Simulation summary

PBEsol predicts that fluorite-type platinum dialuminide in No. 225 (shear strain of +2.25% between the [001] and [110] directions) (remark: without LO-TO splitting) has a highest-frequency Γ mode without LO–TO splitting of 298 cm⁻¹.
r²SCAN gives orthorhombic Ru2Cu2Co in No. 71 (lattice parameters set to Ru2Rh2Co values) (remark: without LO-TO splitting) a highest-frequency Γ mode without LO–TO splitting of 212 cm⁻¹.